DFT results

Calculations on the (Ge(Al)–V(Al)) defect complex in wurtzite AlN in P63mc (charge 0, spin 1, about C1 symmetry, nucleus: N with 3 Al at 1.87 to 1.88 Å, with the most spin) with r²SCAN on HSE06 geometries (remark: in a test radical the isotropic part was over 25% off the all-electron value) yield an a_iso(¹⁴N) of 25.3 MHz and a dipolar hyperfine coupling T of ¹⁴N (A∥ = A_iso + 2T) of 17.6 MHz.